{"compound": "interstitial oxygen close to the interface between Al2O3 and Al0.25Ga0.75N(0001)", "system": "3.8 Å into the amorphous Al2O3 from interface 1, the Ga face, (0001), of Al0.25Ga0.75N against Al2O3, bonded to 2 Al + 1 O at charge 0, bonded to 3 Al at charge -2", "method": "HSE06 hybrid DFT", "remark": "one site in one model; shallow levels aren't counted", "stable charge state at the VBM of Al0.25Ga0.75N [e]": 0.00, "charge state with the lowest formation energy for EF at the CBM of Al0.25Ga0.75N [e]": -2}
{"compound": "Ga_Si substitutional defect near the SiO2/Al0.25Ga0.75N interface, polar-face model", "system": "1.8 Å into the amorphous SiO2 from interface 1, the metal face, (0001), of Al0.25Ga0.75N against SiO2, at a site bonded to 4 O", "method": "HSE06 hybrid DFT", "remark": "one site in one model; shallow levels aren't counted", "stable charge state at the VBM of Al0.25Ga0.75N [e]": 1, "charge state with the lowest formation energy for EF at the CBM of Al0.25Ga0.75N [e]": -1}
{"compound": "nitrogen dangling bond with three Ga neighbours plus an added Cl atom, near the interface of Si3N4 grown on the polar faces of Al0.25Ga0.75N", "system": "1.0 Å into the Al0.25Ga0.75N from interface 2, the N face, (000-1), of Al0.25Ga0.75N against Si3N4", "method": "TASK", "remark": "one site in one model; shallow levels aren't counted; a lower structure may be missing; the passivant also bonds to other atoms; the passivant doesn't stay bonded at the defect; the defect moves or rebonds away from this site", "stable charge state at the VBM of Al0.25Ga0.75N [e]": 2, "charge state with the lowest formation energy for EF at the CBM of Al0.25Ga0.75N [e]": -2}